DFT results

- gas-phase reaction Ti(NMe2)3(NiPr2) → Ti(NMe2)3 + NiPr2: PBE0-D3(BJ) (remark: not checked against measurements) bond dissociation enthalpy at 298 K 312.8 kJ/mol, reaction entropy at 298 K and 1 bar 213 J/(mol K)